Calculated properties

Formula & System & Method & Remark & Result \\
\hline
bare (110) face of InP & C atom (in CH3; bonded to 3 H, and to In of the surface) of the adsorbed product of the step AlMe3 → AlMe2* + Me*, coverage 0.68 per nm² & r2SCAN on r2SCAN+rVV10 geometries & the product may have lower forms & Bader atomic charge q(C) in the electronic ground state -0.28 e; Bader charge on C in the core-hole state, including the charge of the hole -1.21 e; core-hole-induced increase in the adsorbate's Bader electron count (overestimates CT) 0.44 \\
amorphous Ta2O5 bearing 4.7 OH groups per square nanometer & C atom (in C7H12HfNO; bonded to H, 2 C and Hf; one of 5 alike) of the adsorbed product of the step O-Hf(C5H5)(NMe2)2* + H2O → O-Hf(C5H5)(NMe2)(OH)* + HNMe2 (earlier: HfCp(NMe2)3 binds at O-H and loses NMe2 as HNMe2), coverage 0.79 per nm² & r2SCAN on r2SCAN+rVV10 geometries & one small patch, and a learned potential made the glass; the surface is metastable, as it has a lower form; the product may have lower forms & Bader atomic charge q(C) in the electronic ground state -0.25 e; Bader charge on C in the core-hole state, including the charge of the hole -1.27 e; core-hole-induced increase in the adsorbate's Bader electron count (overestimates CT) 0.15; initial-state ΔBE(C 1s) range across like atoms (max − min) 0.12 eV \\